HSE06 hybrid DFT run on orthorhombic Co-Mo compound CoMo3 [Immm, #71], +1% axial strain along [001] at fixed cross-section finished: density of states N(E) averaged over approximately E_F ± 0.2 eV = 0.525 states/eV per atom, spin polarisation near the Fermi level = 1.02 %, maximum local spin moment = 2.139 μB
DFT (PBEsol) run on YScAu2Ge2 [P3m1], +0.8% biaxial strain in the (0001) plane (remark: doubtful: the average over energy may be far from the value at the Fermi level itself, and can even change the other way) finished: density of states N(E) averaged over approximately E_F ± 0.2 eV = 0.267 states/eV per atom